Calculated properties

Cd2Ta2O7 (cadmium pyrotantalate) (space group Fd-3m), (110) facet, against: water; band alignment in G0W0 (on r2SCAN's bands) (remark: a learned potential puts a cut that couldn't be used 0.35 J/m² lower); conduction-band margin for H₂ generation at pH 7 from one-shot GW: 1.58 eV; hole driving force for water oxidation (G0W0, pH 7): 1.04 eV; G0W0 limiting driving force for water splitting at pH 7: 1.04 eV
scheelite-type KTcO4 (space group I41/a), (001) surface; band alignment in G0W0 (on r2SCAN's bands) (remark: about 1.1 eV more on a face of like energy); conduction-band margin for H₂ generation at pH 7 from one-shot GW: 1.01 eV; lesser of the water reduction and oxidation margins at pH 7 from G_0W_0 band edges of the most stable face: 1.01 eV